Simulation summary

intermetallic Ti$_{2}$TaMn (P4/mmm, no. 123) by GGA-PBEsol => E$_{f}$ -0.1 eV/atom
La2PbI2 (P-3m1) by optB86b-vdW (remark: without LO-TO splitting) => highest Γ-point phonon frequency 144 cm^-1
Mg5 S1 Te4 (I-4m2, no. 119), (100)-oriented surface, d$_{slab}$ = 6.7 Å by mBEEF (remark: doubtful: the cells may differ in a second way, such as a distortion that only some of them made, so their differences needn't come from the stated change) => theoretical VBM–CBM gap 2.8 eV
intermetallic InSn (Pmmn, no. 59), (001)-oriented surface, d$_{slab}$ = 20.1 Å by r2SCAN meta-GGA (remark: doubtful) => electron work function 4.2 eV